First-principles data

formula	symmetry	case	method	result	experiment
MgCdS$_{2}$	R3m, no. 160	Mg$_{\mathrm{i}}$ (q = 0) defect, 32-atom supercell, referenced to the pure elements	PET-OMat-S+D3(BJ) (machine-learned potential)	formation energy 1.53 eV	-
Mn$_{2}$Ge	-	(10$\bar{1}$0) surface slab, thickness ~14 Å, Ni replacing the outermost Mn atoms	BLYP	net magnetization 1.23 Bohr magnetons per atom	-
SrFeB (100) surface	P4/nmm, no. 129	7.4 Å thick film	optB88-vdW	E$_{vac}$ − E$_{F}$ 2.52 eV	-
Y$_{2}$GeSb	Cmcm, no. 63	-	PET-OMAD-S (machine-learned potential)	K$_{0}$ 68 GPa	-
Mg$_{3}$Ga$_{2}$Si$_{3}$N$_{8}$	P$\bar{4}$, no. 81	Al$_{\mathrm{Ga}}$ defect (site 1 of 2), 1 out of 4	HSE	calculated widest gap in the density of states around E$_{F}$ 4.169 eV; calculated energy gap between occupied and unoccupied states 4.169 eV	-
Nb$_{3}$S$_{4}$	P6$_{3}$/m, no. 176	-	r²SCAN	lattice parameter a 9.639 Å; unit-cell edge length c 3.390 Å	a = 9.581, c = 3.375 Å (hexagonal)
In$_{2}$AlPAs$_{2}$ (100) surface	I$\bar{4}$m2, no. 119	4.2 Å thick film	SCAN+rVV10	calculated band-gap energy 1.89 eV	-
MgCdSTe	Pmc2$_{1}$, no. 26	-	r²SCAN	K$_{0}$ 48 GPa	-